{"compound": "MoFe4Cu", "space_group": "F-43m", "method": "r2SCAN", "reflectance (450 nm) [%]": 59, "reflectance (550 nm) [%]": 56, "reflectance (633 nm) [%]": 58, "reflectance (650 nm) [%]": 58}